{"compound": "Ca4Pt4ZnCd", "space_group": "Pmmm", "system": "1 + 1 superlattice", "method": "r²SCAN", "calculated VBM–CBM gap [eV]": 0.00}
{"compound": "Cu₄Ge₂TeSSe₄", "space_group": "Cm", "system": "1 + 1 superlattice", "method": "GGA-PBEsol", "remark": "doubtful: the gap is so narrow that the bands may be crossed or inverted", "calculated VBM–CBM gap [eV]": 0.03}